Simulation summary

wurtzite aluminium nitride, Zn dopant on an Al site (Zn(Al)), charge +1, spin 1, about Cs symmetry, nucleus: Al with 4 N at 1.87 to 1.93 Å, 1.93 Å from the atom with the most spin / HSE06 / quadrupole coupling constant C_Q(²⁷Al) 6.89 MHz / electric field gradient asymmetry parameter 0.01 / atomic spin population (Voronoi partitioning) 0.000 electrons / spin-up minus spin-down s occupation in the atom's PAW sphere -0.002 electrons / p-orbital spin population in the atom's PAW sphere -0.002 electrons / integrated d spin density inside the atomic PAW sphere 0.004 electrons
α-Al2O3 in R-3c, Ta on Al's site, charge +1, spin 1/2, about C1 symmetry, nucleus: Al with 6 O at 1.84 to 1.99 Å, 3.54 Å from the atom with the most spin / DD-PBE0 on HSE06 geometries / quadrupole coupling constant C_Q(²⁷Al) -3.50 MHz / atomic spin population (Voronoi partitioning) 0.006 electrons